Computed values

formula, symmetry, method, r²SCAN adsorption energy E_ads of molecularly adsorbed CH4 [eV]
tetragonal Nb4CoSi(211) slab, P4/mcc, r²SCAN, -0.37